With r²SCAN, we obtain for the RuPtNi2Al2 (110) surface [P4mm, #99] (7.9 Å slab) a DOS within ~0.2 eV of EF of 0.711 states/eV per atom.

Calculations on the (110) surface of Hf4RuZn3 [P4/mmm] (6.9 Å film) with HSE (remark: doubtful: it includes the strain energy of another functional's geometry) yield a surface formation energy of 2.0 J/m².

Calculations on Zn substituting for Li in LiBaOH [P4/nmm] (1 in 8) with GGA-PBEsol (remark: doubtful: the moment doesn't fit the electron count, so bands are partly filled on this k-mesh) yield a calculated largest gap near EF of 2.070 eV and a calculated E_LUMO − E_HOMO of 0.000 eV.

With DD-RSH-CAM, we obtain for neutral antisite Te on the Mn sublattice (Te(Mn)) in RbCuMnTe2 [Imm2, #44] (30 atoms per supercell) a calculated largest gap near EF of 1.149 eV, a calculated E_LUMO − E_HOMO of 1.149 eV, a total magnetization of the cell of 5 μ_B and a maximum atom-resolved spin moment of 4.549 μ_B.

With MACE-MPA-0 (machine-learned potential), we obtain for Sc5Co4Pd [P4/mmm, #123] a formation energy of -0.5 eV per atom.

With HISS, we obtain for the MgCd2HgTe4 (11-20) surface [R3m, #160] (11.5 Å slab) a calculated bandgap of 2.2 eV.

Calculations on a (0001) film of Cu2Sn3 (≈13 Å thick, Sn → In substitution at the outermost Sn sites) with GGA-PBEsol yield a work function of 4.0 eV.

Calculations on a neutral In monovacancy (V(In)) (site 3 of 4) in In4N3As [P3m1, #156] (pure-element reservoirs, 32-atom supercell) with optB88-vdW (remark: doubtful: it includes the strain energy of another functional's geometry) yield an E_f of -0.4 eV.

Calculations on the Ni2Ga2Al (11-20) surface [P-3m1, #164] (4.0 Å slab) with r²SCAN yield a surface formation energy of 1.6 J/m².

With HSE, we obtain for a vanadium atom occupying a Pt lattice site in Pt2Al3 [P-3m1, #164] (1 of 18 replaced) a substitution energy E_sub of 3.2 eV.

Calculations on Zr2S3Se [C2/m, #12] with rVV10 yield a calculated largest gap near EF of 0.574 eV and a calculated E_LUMO − E_HOMO of 0.574 eV.

With AM05, we obtain for an As atom occupying a N lattice site (As(N)) in RbVN2 [Fd-3m, #227] (1 of 16 replaced) (remark: doubtful: it includes the strain energy of another functional's geometry) a substitution energy E_sub of 1.8 eV.